Calculated properties

Compound & Symmetry & System & Method & Remark & Result \\
\hline
cubic CsKPtF6 & F-43m, #216 & - & PET-OMAD-S+D3(BJ) (machine-learned potential) & without LO-TO splitting & maximum zone-center phonon frequency (no LO-TO splitting) 573 cm^-1 \\
InBiPBr & - & free-standing 2D crystal & MACE-MPA-0 (machine-learned potential) & - & lowest zone-centre optic mode frequency (negative when imaginary) 47.91 cm^-1 \\